Computed values

reaction HBr* + O* → OH* + Br* on Si-terminated tetragonal MoSi2(112)
functional: optB88-vdW//rev-vdW-DF2
remark: the same calculation in rev-vdW-DF2 missed its lab check; the surface itself rearranges; the top lies below the separated reactants or products
reaction barrier referenced to the separately adsorbed reactants: -0.03 eV

reaction CH2CNCH* + O* → CHCNCH* + OH* on the Ir(111) surface
functional: RPBE//rev-vdW-DF2
reaction barrier referenced to the separately adsorbed reactants: 1.19 eV

elementary step *Al(CH3)3Cl + *Rh(CO)2 → *Al(CH3)2Cl + *Rh(CH3)(CO)2 on the Rh(111) surface
functional: rev-vdW-DF2
remark: this method missed its lab check; a pose with a barely broken bond is lower; the barrier may be too low, as DFT didn't follow the whole path; only an estimate, as no saddle converged
reaction barrier referenced to the separately adsorbed reactants: 0.19 eV

reaction dmpd* + O* → CH3C(CH)CHC(CH2)CH3* + OH* on Ru(0001), dmpd: 2,4-dimethylpentadienyl
functional: optB88-vdW//rev-vdW-DF2
remark: the same calculation in rev-vdW-DF2 missed its lab check
reaction barrier referenced to the separately adsorbed reactants: 1.51 eV

the reaction NH* + O* → OH* + N* on Al/Ir-terminated IrAl(110)
functional: rev-vdW-DF2
remark: this method missed its lab check
reaction barrier referenced to the separately adsorbed reactants: 1.58 eV

reaction Ni(Me-amd)* + O* → Ni* + CH3NC(CH3)(O)NCH3* on Ni(111), Me-amd: N,N'-dimethylacetamidinate
functional: rev-vdW-DF2
remark: this method missed its lab check
reaction barrier referenced to the separately adsorbed reactants: 1.98 eV

the reaction cyclo[C(CHCH2)CHCHCHCHCH]* + O* → cyclo[C(CHCH)CHCHCHCHCH]* + OH* on Mo(111)
functional: r²SCAN+rVV10//rev-vdW-DF2
remark: the same calculation in rev-vdW-DF2 missed its lab check
reaction barrier referenced to the separately adsorbed reactants: 1.08 eV

elementary step TaF* + H* → Ta* + HF* on TaSi2(10-12) with Si termination
functional: optB88-vdW//rev-vdW-DF2
remark: the same calculation in rev-vdW-DF2 missed its lab check; only an estimate, as no saddle converged; the top lies below the separated reactants or products
reaction barrier referenced to the separately adsorbed reactants: 2.60 eV

reaction SiF* + H* → HF* + Si* on Si/Ti-terminated C54-TiSi2(131) (axes a < b < c)
functional: rev-vdW-DF2
remark: this method missed its lab check; only an estimate, as no saddle converged
reaction barrier referenced to the separately adsorbed reactants: 0.64 eV

surface reaction CuCl(ads) + H(ads) → Cu(ads) + HCl(ads) on Cu(111)
functional: rev-vdW-DF2
remark: this method missed its lab check; only an estimate, as no saddle converged
reaction barrier referenced to the separately adsorbed reactants: 1.18 eV

ligand transfer from Al(CH3CH(CH2)CH3)3Br* to TiBr3* giving Al(CH3CH(CH2)CH3)2Br* and Ti(CH3CH(CH2)CH3)Br3* on Al-terminated Al3Ti(110)
functional: rev-vdW-DF2
remark: this method missed its lab check; the program warned about an electronic state
reaction barrier referenced to the separately adsorbed reactants: 0.61 eV

reaction CH3N(CH)CH3* + O* → CH3N(C)CH3* + OH* on the W(110) surface
functional: RPBE//rev-vdW-DF2
reaction barrier referenced to the separately adsorbed reactants: 1.19 eV

surface step AlI2* + CuCl* → AlClI2* + Cu* on the aluminum-terminated (001) face of θ-CuAl2
functional: RPBE//rev-vdW-DF2
reaction barrier referenced to the separately adsorbed reactants: 0.27 eV

*Mo(NH)F6 + *H → *Mo(NH)F5 + *HF over Mo/N-terminated β-phase Mo2N(001)
functional: r²SCAN+rVV10//rev-vdW-DF2
remark: the same calculation in rev-vdW-DF2 missed its lab check; may include the slab's own magnetism; only an estimate, as no saddle converged
reaction barrier referenced to the separately adsorbed reactants: 1.27 eV

the reaction Al(CH3)2Cl2* + TiCl3* → Ti(CH3)Cl3* + Al(CH3)Cl2* on Al-terminated γ-TiAl(110)
functional: r²SCAN+rVV10//rev-vdW-DF2
remark: the same calculation in rev-vdW-DF2 missed its lab check; the energy of spin polarization is rev-vdW-DF2's; the saddle is only one stage's, and another may be higher; DFT didn't follow the whole path; the saddle is mainly another motion than the bond's breaking; the slab's lower magnetic state isn't used
reaction barrier referenced to the separately adsorbed reactants: 0.66 eV

reaction RhF6* + Si* → RhF5* + SiF* on Si-terminated MnP-type RhSi(011) (axes b < a < c)
functional: RPBE//rev-vdW-DF2
remark: the path may rise further; a lower minimum lies just before the saddle; only an estimate, as no saddle converged
reaction barrier referenced to the separately adsorbed reactants: 0.10 eV

the reaction H2* + F* → HF* + H* on Al-terminated RuAl(100)
functional: optB88-vdW//rev-vdW-DF2
remark: the same calculation in rev-vdW-DF2 missed its lab check; the top lies below the separated reactants or products
reaction barrier referenced to the separately adsorbed reactants: 1.52 eV

reaction CH2CO* + O* → CHCO* + OH* on the Co(0001) surface
functional: rev-vdW-DF2
remark: this method missed its lab check
reaction barrier referenced to the separately adsorbed reactants: 1.04 eV

reaction of adsorbed Al(CH3) with adsorbed H to give adsorbed Al and adsorbed CH4 on the Al/Co-terminated (110) surface of CoAl
functional: r²SCAN+rVV10//rev-vdW-DF2
remark: the same calculation in rev-vdW-DF2 missed its lab check; a lower path, on which other bonds change too, may exist; the slab's lower magnetic state isn't used
reaction barrier referenced to the separately adsorbed reactants: 2.15 eV

the reaction SiCl* + H* → HCl* + Si* on Ru/Si-terminated CsCl-type RuSi(110)
functional: optB88-vdW//rev-vdW-DF2
remark: the same calculation in rev-vdW-DF2 missed its lab check
reaction barrier referenced to the separately adsorbed reactants: 1.54 eV

MoF2* + H* -> MoF* + HF* step on the Si-terminated Mo3Si(110) slab
functional: r²SCAN+rVV10//rev-vdW-DF2
remark: the same calculation in rev-vdW-DF2 missed its lab check; the saddle is only one stage's, and another may be higher; DFT didn't follow the whole path
reaction barrier referenced to the separately adsorbed reactants: 1.31 eV